DFT results

[TPSS] wurtzite CdSe (space group P63mc), -1.5% uniaxial strain along [11-20]: theoretical energy gap = 0.78 eV [lab value: unstrained CdSe (hexagonal, P63mc): band gap = 1.74 eV]